Q: What does optB88-vdW//rev-vdW-DF2 give for the reaction Ti(CH3NCH2)(N(CH3)2)3* → Ti(N(CH3)2)3* + CH3NCH2* on Al-terminated γ-TiAl(110) (remark: the same calculation in rev-vdW-DF2 missed its lab check; a lower path, on which other bonds change too, may exist)?
A: The activation barrier relative to the adsorbed reactant is 0.61 eV.